First-principles data

According to r2SCAN, ZrPd8In2 (C2/m) has an electrons per atom (filled shells, Zr 4d) of 2.7, a band centre from the Fermi level (filled shells, Zr 4d) of -3.12 eV, an electrons per atom (filled shells, Pd 4d) of 9.3, a band centre from the Fermi level (filled shells, Pd 4d) of -2.90 eV, an electrons per atom (filled shells, In 5s) of 1.1 and a band centre from the Fermi level (filled shells, In 5s) of -6.35 eV.